Calculated properties

| Formula | Symmetry | System | Method | Average DOS within approximately ±0.2 eV of the Fermi level [states/eV per atom] |
|---|---|---|---|---|
| B1 HfC(001) slab | - | slab thickness = 9.2 Å | DFT-PBEsol | 0.161 |
| CuAlTe2(11-20) slab | R-3m | slab thickness = 5.9 Å | DFT-r2SCAN | 0.375 |
| L12 MgAg3(111) slab | - | slab thickness = 4.7 Å | WC | 0.356 |
| TiH2 | - | (111) slab, thickness of about 8 Å, with substitution of the outermost H by F | optB86b-vdW | 0.630 |